Relaxed structures from a DFT study of these cases:
- a 2-atom Mn cluster on β-Si3N4(10-10) with 4.5 NH2 and 4.5 NH per nm²
- a single Mn adatom on β-Si3N4(10-10) with 4.5 NH2 and 4.5 NH per nm²
- a 3-atom Mn cluster on β-Si3N4(10-10) with 4.5 NH2 and 4.5 NH per nm²
- a 4-atom Mn cluster on β-Si3N4(10-10) with 4.5 NH2 and 4.5 NH per nm²
- a 5-atom Mn cluster on β-Si3N4(10-10) with 4.5 NH2 and 4.5 NH per nm²
- a 6-atom Mn cluster on β-Si3N4(10-10) with 4.5 NH2 and 4.5 NH per nm²

They can include metastable forms and reference structures, such as a clean host or a free molecule. Learned potentials proposed many of the starting structures, and made any amorphous part.

A slab (H30MnN54Si36, net moment 5 μB), relaxed in r2SCAN+rVV10 with the first 48 atoms held:
121
Lattice="11.5584 0 0 -1.5723 11.451 0 0 0 27.6" pbc="T T F"
H 10.956 0.417 2
H 8.768 2.326 2
H 6.58 4.234 2
H 4.391 6.142 2
H 2.203 8.051 2
H 0.014 9.96 2
H 4.838 0.961 3.159
H 2.649 2.87 3.159
H 0.461 4.778 3.159
H 9.831 6.686 3.159
H 7.642 8.595 3.159
H 5.454 10.504 3.159
Si 10.872 0.317 3.477
Si 8.683 2.225 3.477
Si 6.495 4.134 3.477
Si 4.306 6.042 3.477
Si 2.118 7.951 3.477
Si -0.071 9.859 3.477
N 5.232 0.477 3.956
N 9.247 0.663 3.975
N 3.044 2.386 3.956
N 7.058 2.571 3.975
N 0.855 4.294 3.956
N 4.87 4.48 3.975
N 10.225 6.203 3.956
N 2.681 6.388 3.975
N 8.037 8.111 3.956
N 0.493 8.297 3.975
N 5.848 10.02 3.956
N 9.863 10.205 3.975
N 0.355 1.511 4.179
N 9.725 3.42 4.179
N 7.536 5.328 4.179
N 5.348 7.237 4.179
N 3.159 9.145 4.179
N 0.971 11.054 4.179
Si 1.998 1.186 4.629
Si -0.19 3.095 4.629
Si 9.18 5.004 4.629
Si 6.991 6.912 4.629
Si 4.803 8.82 4.629
Si 2.614 10.729 4.629
Si 6.138 1.516 4.997
Si 3.95 3.425 4.997
Si 1.761 5.333 4.997
Si -0.427 7.242 4.997
Si 8.943 9.15 4.997
Si 6.754 11.059 4.997
N 7.25 0.595 5.948
N 5.062 2.505 5.945
N 2.872 4.416 5.943
N 0.686 6.324 5.941
N 10.058 8.236 5.941
N 7.869 10.139 5.944
N 2.121 1.267 6.357
N -0.062 3.18 6.357
N 9.313 5.106 6.365
N 7.124 7.015 6.362
N 4.91 8.895 6.354
N 2.73 10.806 6.356
Si 3.24 0.347 7.311
Si 1.055 2.256 7.312
Si 10.424 4.158 7.305
Si 8.222 6.08 7.311
Si 6.035 7.984 7.31
Si 3.85 9.888 7.309
Si 7.377 0.731 7.676
Si 5.187 2.641 7.672
Si 2.999 4.551 7.668
Si 0.828 6.466 7.66
Si 10.191 8.385 7.659
Si 7.991 10.282 7.668
N 4.63 4.218 8.134
N 2.449 6.13 8.142
N 0.261 8.038 8.123
N 9.628 9.944 8.136
N 9.012 0.4 8.152
N 6.821 2.306 8.152
N 4.136 1.434 8.292
N 1.94 3.352 8.297
N -0.246 5.266 8.299
N 6.983 9.037 8.272
N 4.765 10.963 8.284
N 0.164 1.219 8.374
N 9.532 3.13 8.366
N 7.335 5.038 8.362
N 5.154 6.949 8.379
N 9.203 7.108 8.364
N 2.967 8.861 8.391
N 0.783 10.766 8.389
H 9.921 6.431 8.695
Si 10.095 1.556 8.862
Si 7.902 3.465 8.856
Si 5.706 5.367 8.859
Si 3.527 7.283 8.867
Si 1.335 9.185 8.859
Si -0.849 11.097 8.86
H 4.366 1.088 9.213
H 2.227 2.963 9.185
H 0.081 4.852 9.164
H 6.835 8.994 9.279
H 4.861 10.716 9.259
N 5.643 5.053 10.549
Mn 8.564 7.524 10.493
N 1.268 8.871 10.55
N 10.05 1.3 10.561
N 7.865 3.209 10.559
N 3.495 7.005 10.563
N -0.909 10.807 10.552
H 6.949 3.431 10.939
H 4.719 5.227 10.932
H 0.343 9.005 10.946
H 9.159 1.567 10.969
H 2.609 7.251 10.991
H 9.739 10.97 10.968
H 10.793 1.748 11.083
H 8.543 3.77 11.066
H 6.315 5.599 11.087
H 4.257 7.416 11.089
H 1.941 9.371 11.117
H -0.199 11.258 11.113

A slab (H30MnN54Si36, net moment 5 μB), relaxed in r2SCAN+rVV10 with the first 48 atoms held:
121
Lattice="11.5584 0 0 -1.5723 11.451 0 0 0 27.6" pbc="T T F"
H 10.956 0.417 2
H 8.768 2.326 2
H 6.58 4.234 2
H 4.391 6.142 2
H 2.203 8.051 2
H 0.014 9.96 2
H 4.838 0.961 3.159
H 2.649 2.87 3.159
H 0.461 4.778 3.159
H 9.831 6.686 3.159
H 7.642 8.595 3.159
H 5.454 10.504 3.159
Si 10.872 0.317 3.477
Si 8.683 2.225 3.477
Si 6.495 4.134 3.477
Si 4.306 6.042 3.477
Si 2.118 7.951 3.477
Si -0.071 9.859 3.477
N 5.232 0.477 3.956
N 9.247 0.663 3.975
N 3.044 2.386 3.956
N 7.058 2.571 3.975
N 0.855 4.294 3.956
N 4.87 4.48 3.975
N 10.225 6.203 3.956
N 2.681 6.388 3.975
N 8.037 8.111 3.956
N 0.493 8.297 3.975
N 5.848 10.02 3.956
N 9.863 10.205 3.975
N 0.355 1.511 4.179
N 9.725 3.42 4.179
N 7.536 5.328 4.179
N 5.348 7.237 4.179
N 3.159 9.145 4.179
N 0.971 11.054 4.179
Si 1.998 1.186 4.629
Si -0.19 3.095 4.629
Si 9.18 5.004 4.629
Si 6.991 6.912 4.629
Si 4.803 8.82 4.629
Si 2.614 10.729 4.629
Si 6.138 1.516 4.997
Si 3.95 3.425 4.997
Si 1.761 5.333 4.997
Si -0.427 7.242 4.997
Si 8.943 9.15 4.997
Si 6.754 11.059 4.997
N 2.873 4.416 5.945
N 0.685 6.326 5.946
N 10.055 8.232 5.944
N 7.868 10.141 5.943
N 7.255 0.603 5.951
N 5.067 2.51 5.95
N 2.122 1.27 6.36
N -0.063 3.176 6.361
N 9.309 5.09 6.357
N 7.117 7 6.353
N 4.92 8.9 6.353
N 2.735 10.811 6.357
Si 3.245 0.352 7.312
Si 1.061 2.264 7.313
Si 10.434 4.179 7.308
Si 8.24 6.088 7.304
Si 6.044 7.983 7.304
Si 3.857 9.89 7.308
Si 7.372 0.727 7.677
Si 5.188 2.643 7.678
Si 3 4.555 7.671
Si 0.814 6.465 7.673
Si 10.187 8.365 7.668
Si 7.992 10.263 7.664
N 4.636 4.221 8.143
N 2.448 6.131 8.144
N 0.264 8.045 8.144
N 9.63 9.944 8.131
N 9.016 0.395 8.15
N 6.826 2.306 8.175
N 4.142 1.434 8.304
N 1.959 3.34 8.306
N -0.221 5.246 8.303
N 9.152 7.154 8.286
N 6.949 9.062 8.273
N 4.752 10.975 8.291
N 0.168 1.224 8.393
N 9.535 3.135 8.373
N 7.344 5.051 8.365
N 5.156 6.952 8.375
N 2.97 8.86 8.38
N 0.781 10.776 8.39
Si 10.094 1.564 8.825
Si 7.902 3.485 8.839
Si -0.856 11.087 8.844
Si 5.713 5.379 8.851
Si 3.528 7.284 8.856
Si 1.343 9.195 8.861
H 2.314 2.904 9.147
H 0.124 4.814 9.149
H 4.456 1.02 9.172
H 9.371 6.814 9.211
H 4.957 10.651 9.231
H 7.038 8.834 9.255
N -0.966 10.796 10.533
N 9.939 1.364 10.583
N 7.909 3.304 10.569
N 5.659 5.104 10.555
N 3.483 7.014 10.56
N 1.311 8.928 10.566
H 9.276 2.083 10.913
H 4.743 5.335 10.93
H 9.718 10.481 10.946
H 6.971 3.358 10.956
H 8.442 4.042 11.02
H 2.574 7.231 10.954
H 0.418 9.178 10.977
H 10.822 1.445 11.074
H 6.346 5.631 11.083
H 4.184 7.531 11.08
H 2.046 9.401 11.078
H -0.414 11.32 11.197
Mn 7.172 11.082 11.313

A slab (H30MnN54Si36, net moment 5 μB), relaxed in r2SCAN+rVV10 with the first 48 atoms held:
121
Lattice="11.5584 0 0 -1.5723 11.451 0 0 0 27.6" pbc="T T F"
H 10.956 0.417 2
H 8.768 2.326 2
H 6.58 4.234 2
H 4.391 6.142 2
H 2.203 8.051 2
H 0.014 9.96 2
H 4.838 0.961 3.159
H 2.649 2.87 3.159
H 0.461 4.778 3.159
H 9.831 6.686 3.159
H 7.642 8.595 3.159
H 5.454 10.504 3.159
Si 10.872 0.317 3.477
Si 8.683 2.225 3.477
Si 6.495 4.134 3.477
Si 4.306 6.042 3.477
Si 2.118 7.951 3.477
Si -0.071 9.859 3.477
N 5.232 0.477 3.956
N 9.247 0.663 3.975
N 3.044 2.386 3.956
N 7.058 2.571 3.975
N 0.855 4.294 3.956
N 4.87 4.48 3.975
N 10.225 6.203 3.956
N 2.681 6.388 3.975
N 8.037 8.111 3.956
N 0.493 8.297 3.975
N 5.848 10.02 3.956
N 9.863 10.205 3.975
N 0.355 1.511 4.179
N 9.725 3.42 4.179
N 7.536 5.328 4.179
N 5.348 7.237 4.179
N 3.159 9.145 4.179
N 0.971 11.054 4.179
Si 1.998 1.186 4.629
Si -0.19 3.095 4.629
Si 9.18 5.004 4.629
Si 6.991 6.912 4.629
Si 4.803 8.82 4.629
Si 2.614 10.729 4.629
Si 6.138 1.516 4.997
Si 3.95 3.425 4.997
Si 1.761 5.333 4.997
Si -0.427 7.242 4.997
Si 8.943 9.15 4.997
Si 6.754 11.059 4.997
N 7.251 0.601 5.946
N 5.063 2.506 5.945
N 2.875 4.415 5.944
N 7.867 10.143 5.945
N 0.689 6.329 5.951
N 10.061 8.236 5.951
N 2.119 1.276 6.351
N -0.076 3.177 6.352
N 9.299 5.089 6.357
N 7.113 6.998 6.36
N 4.928 8.904 6.36
N 2.742 10.82 6.356
Si 3.246 0.367 7.303
Si 1.049 2.261 7.304
Si 10.422 4.168 7.307
Si 8.237 6.081 7.311
Si 6.053 7.994 7.313
Si 3.868 9.909 7.308
Si 7.38 0.742 7.674
Si 5.196 2.643 7.669
Si 2.998 4.539 7.665
Si 0.806 6.455 7.677
Si 10.18 8.371 7.679
Si 7.993 10.282 7.672
N 9.014 0.408 8.143
N 6.832 2.323 8.145
N 4.638 4.222 8.132
N 2.45 6.122 8.15
N 9.628 9.949 8.145
N 0.261 8.035 8.176
N 4.157 1.435 8.279
N 1.952 3.341 8.272
N -0.242 5.254 8.291
N 9.134 7.162 8.305
N 6.953 9.068 8.307
N 4.774 10.974 8.298
N 0.161 1.232 8.375
N 9.535 3.139 8.379
N 7.344 5.055 8.387
N 5.16 6.955 8.395
N 2.969 8.865 8.373
N 0.778 10.783 8.366
Si 5.709 5.367 8.844
Si 3.527 7.293 8.823
Si 1.336 9.217 8.837
Si 10.091 1.563 8.855
Si 7.909 3.476 8.861
Si -0.854 11.11 8.851
H 7.308 8.629 9.146
H 4.272 1.176 9.248
H -0.046 4.934 9.234
H 9.446 6.745 9.172
H 5.083 10.565 9.169
H 1.987 3.158 9.268
N 5.599 5.078 10.535
N 10.042 1.294 10.559
N 7.882 3.223 10.568
N 3.355 7.093 10.58
N 1.341 9.035 10.568
N -0.908 10.84 10.555
H 4.724 4.756 10.941
H 2.664 7.804 10.884
H 9.734 11.069 10.929
H 9.132 1.515 10.951
H 6.997 3.497 10.981
H 0.403 9.09 10.954
H 1.874 9.774 11.019
H 10.743 1.807 11.082
H 8.63 3.687 11.07
H 4.224 7.219 11.086
H -0.224 11.372 11.082
H 6.126 5.63 11.196
Mn 2.203 5.355 11.318

A slab (H30MnN54Si36, net moment 5 μB), relaxed in PBEsol with the first 48 atoms held:
121
Lattice="11.5584 0 0 -1.5723 11.451 0 0 0 27.6" pbc="T T F"
H 10.956 0.417 2
H 8.768 2.326 2
H 6.58 4.234 2
H 4.391 6.142 2
H 2.203 8.051 2
H 0.014 9.96 2
H 4.838 0.961 3.159
H 2.649 2.87 3.159
H 0.461 4.778 3.159
H 9.831 6.686 3.159
H 7.642 8.595 3.159
H 5.454 10.504 3.159
Si 10.872 0.317 3.477
Si 8.683 2.225 3.477
Si 6.495 4.134 3.477
Si 4.306 6.042 3.477
Si 2.118 7.951 3.477
Si -0.071 9.859 3.477
N 5.232 0.477 3.956
N 9.247 0.663 3.975
N 3.044 2.386 3.956
N 7.058 2.571 3.975
N 0.855 4.294 3.956
N 4.87 4.48 3.975
N 10.225 6.203 3.956
N 2.681 6.388 3.975
N 8.037 8.111 3.956
N 0.493 8.297 3.975
N 5.848 10.02 3.956
N 9.863 10.205 3.975
N 0.355 1.511 4.179
N 9.725 3.42 4.179
N 7.536 5.328 4.179
N 5.348 7.237 4.179
N 3.159 9.145 4.179
N 0.971 11.054 4.179
Si 1.998 1.186 4.629
Si -0.19 3.095 4.629
Si 9.18 5.004 4.629
Si 6.991 6.912 4.629
Si 4.803 8.82 4.629
Si 2.614 10.729 4.629
Si 6.138 1.516 4.997
Si 3.95 3.425 4.997
Si 1.761 5.333 4.997
Si -0.427 7.242 4.997
Si 8.943 9.15 4.997
Si 6.754 11.059 4.997
N 10.058 8.236 5.95
N 7.867 10.14 5.949
N 7.254 0.604 5.956
N 5.07 2.513 5.956
N 2.877 4.42 5.951
N 0.689 6.33 5.952
N 2.126 1.271 6.369
N -0.06 3.176 6.369
N 9.313 5.089 6.364
N 7.124 7.002 6.359
N 4.927 8.904 6.359
N 2.741 10.815 6.364
Si 3.252 0.357 7.326
Si 1.068 2.269 7.329
Si 10.441 4.184 7.322
Si 8.25 6.095 7.317
Si 6.051 7.987 7.316
Si 3.866 9.896 7.323
Si 7.376 0.732 7.687
Si 5.192 2.648 7.689
Si 3.005 4.559 7.682
Si 0.818 6.468 7.684
Si 10.193 8.37 7.679
Si 7.999 10.268 7.675
N 9.64 9.952 8.143
N 9.024 0.403 8.153
N 6.831 2.311 8.191
N 4.64 4.225 8.16
N 2.452 6.134 8.161
N 0.27 8.048 8.161
N 4.145 1.439 8.337
N 1.97 3.34 8.34
N -0.208 5.241 8.336
N 9.167 7.15 8.315
N 6.957 9.063 8.295
N 4.754 10.982 8.322
N 0.179 1.234 8.429
N 9.545 3.142 8.401
N 7.353 5.06 8.388
N 5.165 6.958 8.399
N 2.98 8.866 8.404
N 0.791 10.783 8.417
Si 10.097 1.565 8.853
Si 7.909 3.492 8.862
Si 5.719 5.383 8.878
Si 3.534 7.287 8.884
Si 1.351 9.198 8.889
Si -0.849 11.091 8.88
H 4.556 0.952 9.138
H 2.427 2.829 9.102
H 0.244 4.732 9.101
H 9.499 6.724 9.181
H 5.037 10.611 9.238
H 7.098 8.802 9.276
N 9.881 1.35 10.609
N 7.912 3.32 10.602
N 5.654 5.111 10.589
N 3.482 7.019 10.595
N 1.311 8.929 10.602
N -0.963 10.779 10.574
H 9.148 2.059 10.893
H 4.721 5.378 10.94
H 6.958 3.424 10.974
H 8.466 4.066 11.038
H 2.554 7.274 10.966
H 0.401 9.222 10.982
H 9.684 10.481 10.962
H 10.741 1.498 11.145
H 6.339 5.665 11.111
H 4.183 7.564 11.107
H 2.044 9.435 11.106
Mn 7.264 11.012 11.222
H -0.449 11.357 11.238

A slab (H30MnN54Si36, net moment 5 μB), relaxed in rev-vdW-DF2 with the first 48 atoms held:
121
Lattice="11.5584 0 0 -1.5723 11.451 0 0 0 27.6" pbc="T T F"
H 10.956 0.417 2
H 8.768 2.326 2
H 6.58 4.234 2
H 4.391 6.142 2
H 2.203 8.051 2
H 0.014 9.96 2
H 4.838 0.961 3.159
H 2.649 2.87 3.159
H 0.461 4.778 3.159
H 9.831 6.686 3.159
H 7.642 8.595 3.159
H 5.454 10.504 3.159
Si 10.872 0.317 3.477
Si 8.683 2.225 3.477
Si 6.495 4.134 3.477
Si 4.306 6.042 3.477
Si 2.118 7.951 3.477
Si -0.071 9.859 3.477
N 5.232 0.477 3.956
N 9.247 0.663 3.975
N 3.044 2.386 3.956
N 7.058 2.571 3.975
N 0.855 4.294 3.956
N 4.87 4.48 3.975
N 10.225 6.203 3.956
N 2.681 6.388 3.975
N 8.037 8.111 3.956
N 0.493 8.297 3.975
N 5.848 10.02 3.956
N 9.863 10.205 3.975
N 0.355 1.511 4.179
N 9.725 3.42 4.179
N 7.536 5.328 4.179
N 5.348 7.237 4.179
N 3.159 9.145 4.179
N 0.971 11.054 4.179
Si 1.998 1.186 4.629
Si -0.19 3.095 4.629
Si 9.18 5.004 4.629
Si 6.991 6.912 4.629
Si 4.803 8.82 4.629
Si 2.614 10.729 4.629
Si 6.138 1.516 4.997
Si 3.95 3.425 4.997
Si 1.761 5.333 4.997
Si -0.427 7.242 4.997
Si 8.943 9.15 4.997
Si 6.754 11.059 4.997
N 7.255 0.605 5.96
N 5.069 2.512 5.961
N 2.875 4.418 5.955
N 0.687 6.327 5.956
N 10.057 8.234 5.954
N 7.869 10.141 5.952
N 2.12 1.269 6.372
N -0.065 3.175 6.372
N 9.309 5.09 6.368
N 7.117 7.001 6.363
N 4.919 8.901 6.363
N 2.735 10.812 6.368
Si 3.255 0.364 7.334
Si 1.069 2.275 7.337
Si 10.443 4.19 7.331
Si 8.25 6.101 7.326
Si 6.054 7.996 7.326
Si 3.868 9.903 7.33
Si 7.388 0.745 7.693
Si 5.204 2.659 7.696
Si 3.015 4.571 7.688
Si 0.829 6.481 7.69
Si 10.203 8.382 7.684
Si 8.007 10.28 7.679
N 9.652 9.968 8.146
N 9.038 0.418 8.157
N 6.847 2.328 8.196
N 4.656 4.244 8.159
N 2.469 6.153 8.16
N 0.285 8.067 8.161
N 4.153 1.451 8.331
N 1.97 3.357 8.334
N -0.209 5.262 8.33
N 9.165 7.17 8.311
N 6.962 9.078 8.298
N 4.765 10.992 8.319
N 9.557 3.159 8.433
N 7.365 5.077 8.421
N 5.177 6.977 8.431
N 2.991 8.885 8.437
N 0.803 10.8 8.447
N 0.19 1.249 8.457
Si 10.105 1.576 8.877
Si 7.918 3.505 8.892
Si 5.727 5.396 8.902
Si 3.542 7.301 8.907
Si 1.358 9.211 8.912
Si -0.841 11.104 8.896
H 4.452 1.042 9.216
H 2.314 2.924 9.192
H 0.124 4.834 9.194
H 9.366 6.838 9.253
H 7.023 8.872 9.297
H 4.958 10.678 9.274
N 9.907 1.339 10.64
N 7.905 3.309 10.632
N 5.646 5.094 10.611
N 3.472 7.005 10.617
N 1.302 8.919 10.625
N -0.971 10.781 10.59
H 9.207 2.053 10.953
H 6.952 3.365 11.008
H 4.712 5.327 10.97
H 2.544 7.224 10.995
H 0.391 9.174 11.018
H 9.691 10.472 10.982
H 8.439 4.052 11.094
H 10.781 1.458 11.161
H 6.323 5.632 11.159
H 4.164 7.534 11.156
H 2.028 9.409 11.154
H -0.444 11.329 11.268
Mn 7.2 11.032 11.387

A slab (H30Mn2N54Si36, net moment 10 μB), relaxed in r2SCAN+rVV10 with the first 48 atoms held:
122
Lattice="11.5584 0 0 -1.5723 11.451 0 0 0 27.6" pbc="T T F"
H 10.956 0.417 2
H 8.768 2.326 2
H 6.58 4.234 2
H 4.391 6.142 2
H 2.203 8.051 2
H 0.014 9.96 2
H 4.838 0.961 3.159
H 2.649 2.87 3.159
H 0.461 4.778 3.159
H 9.831 6.686 3.159
H 7.642 8.595 3.159
H 5.454 10.504 3.159
Si 10.872 0.317 3.477
Si 8.683 2.225 3.477
Si 6.495 4.134 3.477
Si 4.306 6.042 3.477
Si 2.118 7.951 3.477
Si -0.071 9.859 3.477
N 5.232 0.477 3.956
N 9.247 0.663 3.975
N 3.044 2.386 3.956
N 7.058 2.571 3.975
N 0.855 4.294 3.956
N 4.87 4.48 3.975
N 10.225 6.203 3.956
N 2.681 6.388 3.975
N 8.037 8.111 3.956
N 0.493 8.297 3.975
N 5.848 10.02 3.956
N 9.863 10.205 3.975
N 0.355 1.511 4.179
N 9.725 3.42 4.179
N 7.536 5.328 4.179
N 5.348 7.237 4.179
N 3.159 9.145 4.179
N 0.971 11.054 4.179
Si 1.998 1.186 4.629
Si -0.19 3.095 4.629
Si 9.18 5.004 4.629
Si 6.991 6.912 4.629
Si 4.803 8.82 4.629
Si 2.614 10.729 4.629
Si 6.138 1.516 4.997
Si 3.95 3.425 4.997
Si 1.761 5.333 4.997
Si -0.427 7.242 4.997
Si 8.943 9.15 4.997
Si 6.754 11.059 4.997
N 7.249 0.598 5.947
N 5.062 2.506 5.945
N 2.872 4.415 5.947
N 7.872 10.143 5.95
N 0.694 6.334 5.952
N 10.066 8.239 5.957
N -0.077 3.175 6.348
N 2.124 1.279 6.354
N 9.29 5.082 6.352
N 7.109 6.992 6.354
N 4.932 8.906 6.356
N 2.741 10.819 6.354
Si 3.252 0.369 7.302
Si 1.05 2.267 7.303
Si 10.41 4.158 7.3
Si 8.224 6.067 7.307
Si 6.053 7.989 7.308
Si 3.867 9.903 7.3
Si 7.375 0.738 7.675
Si 5.193 2.642 7.672
Si 2.997 4.542 7.673
Si 0.81 6.433 7.678
Si 10.164 8.358 7.686
Si 7.99 10.279 7.679
N 9.01 0.403 8.144
N 4.635 4.221 8.131
N 6.825 2.317 8.153
N 2.448 6.119 8.17
N 0.242 8.005 8.218
N 9.627 9.937 8.181
N 4.156 1.43 8.29
N 1.955 3.339 8.276
N -0.244 5.237 8.271
N 9.116 7.153 8.288
N 2.958 8.847 8.34
N 6.947 9.068 8.3
N 4.761 10.972 8.297
N 0.157 1.231 8.363
N 9.527 3.131 8.37
N 7.339 5.048 8.39
N 5.164 6.956 8.386
N 0.775 10.771 8.358
Si 5.705 5.367 8.845
Si 3.532 7.288 8.844
Si 1.348 9.218 8.817
Si -0.855 11.119 8.846
Si 10.086 1.56 8.856
Si 7.906 3.47 8.871
H 4.382 1.082 9.211
H -0.16 4.965 9.249
H 9.269 6.842 9.243
H 7.233 8.675 9.186
H 5.049 10.579 9.183
H 1.936 3.182 9.276
N 5.611 5.048 10.537
N 10.037 1.27 10.553
N 7.895 3.214 10.572
N 3.452 7.21 10.566
N 1.258 9.009 10.569
N -0.833 10.924 10.569
H 9.117 1.475 10.931
H 4.694 4.911 10.938
Mn -0.141 7.376 10.859
H 1.268 0.218 11.018
H 7.009 3.457 10.998
H 2.766 6.598 11.001
H 2.161 8.785 10.986
H 0.76 9.775 11.019
H 9.787 10.991 10.955
H 10.703 1.831 11.079
H 8.644 3.688 11.067
H 4.326 7.181 11.067
H 6.202 5.567 11.173
Mn 0.657 4.891 11.801

A slab (H30Mn2N54Si36, net moment 10 μB), relaxed in r2SCAN+rVV10 with the first 48 atoms held:
122
Lattice="11.5584 0 0 -1.5723 11.451 0 0 0 27.6" pbc="T T F"
H 10.956 0.417 2
H 8.768 2.326 2
H 6.58 4.234 2
H 4.391 6.142 2
H 2.203 8.051 2
H 0.014 9.96 2
H 4.838 0.961 3.159
H 2.649 2.87 3.159
H 0.461 4.778 3.159
H 9.831 6.686 3.159
H 7.642 8.595 3.159
H 5.454 10.504 3.159
Si 10.872 0.317 3.477
Si 8.683 2.225 3.477
Si 6.495 4.134 3.477
Si 4.306 6.042 3.477
Si 2.118 7.951 3.477
Si -0.071 9.859 3.477
N 5.232 0.477 3.956
N 9.247 0.663 3.975
N 3.044 2.386 3.956
N 7.058 2.571 3.975
N 0.855 4.294 3.956
N 4.87 4.48 3.975
N 10.225 6.203 3.956
N 2.681 6.388 3.975
N 8.037 8.111 3.956
N 0.493 8.297 3.975
N 5.848 10.02 3.956
N 9.863 10.205 3.975
N 0.355 1.511 4.179
N 9.725 3.42 4.179
N 7.536 5.328 4.179
N 5.348 7.237 4.179
N 3.159 9.145 4.179
N 0.971 11.054 4.179
Si 1.998 1.186 4.629
Si -0.19 3.095 4.629
Si 9.18 5.004 4.629
Si 6.991 6.912 4.629
Si 4.803 8.82 4.629
Si 2.614 10.729 4.629
Si 6.138 1.516 4.997
Si 3.95 3.425 4.997
Si 1.761 5.333 4.997
Si -0.427 7.242 4.997
Si 8.943 9.15 4.997
Si 6.754 11.059 4.997
N 7.251 0.591 5.946
N 5.061 2.502 5.948
N 2.871 4.409 5.948
N 0.69 6.329 5.939
N 10.065 8.233 5.939
N 7.869 10.134 5.944
N 2.101 1.267 6.354
N -0.074 3.185 6.357
N 9.322 5.132 6.368
N 7.109 7.018 6.364
N 4.905 8.911 6.357
N 2.714 10.811 6.355
Si 3.223 0.347 7.309
Si 1.04 2.251 7.311
Si 10.407 4.159 7.307
Si 8.22 6.077 7.312
Si 6.021 7.988 7.312
Si 3.836 9.893 7.312
Si 7.37 0.731 7.673
Si 5.182 2.641 7.677
Si 2.999 4.546 7.675
Si 0.824 6.47 7.655
Si 10.189 8.388 7.655
Si 7.988 10.283 7.667
N 9.006 0.396 8.145
N 6.815 2.303 8.145
N 2.441 6.126 8.129
N 0.25 8.033 8.135
N 9.624 9.945 8.131
N 4.627 4.217 8.159
N 4.138 1.424 8.28
N 9.512 3.121 8.349
N 1.926 3.353 8.288
N -0.248 5.26 8.327
N 6.979 9.03 8.305
N 4.777 10.947 8.288
N 0.151 1.223 8.378
N 7.328 5.04 8.361
N 5.135 6.958 8.38
N 9.133 7.167 8.352
N 2.952 8.863 8.389
N 0.764 10.769 8.384
Si 10.08 1.555 8.869
Si 7.89 3.46 8.864
Si 5.705 5.38 8.87
Si 3.506 7.28 8.867
H 8.417 7.697 8.862
Si 1.325 9.195 8.874
Si -0.864 11.101 8.868
H 0.302 4.705 8.989
H 6.54 9.268 9.185
H 4.47 11.052 9.244
H 3.976 1.393 9.276
H 1.968 3.154 9.281
Mn 10.246 6.234 10.125
N 3.449 6.957 10.549
N 10.03 1.274 10.561
N 7.859 3.177 10.554
N 5.702 5.117 10.565
N 1.275 8.906 10.557
N -0.927 10.806 10.558
H 9.131 1.532 10.958
H 6.951 3.352 10.967
H 8.558 3.746 11.044
H 4.821 5.335 11.014
H 2.523 7.013 10.961
H 0.379 9.072 10.999
H 9.718 11.001 10.955
H 10.748 1.766 11.091
H 6.471 5.524 11.082
H 4.118 7.44 11.133
H 2.018 9.292 11.122
H -0.233 11.294 11.111
Mn -0.203 4.604 11.855
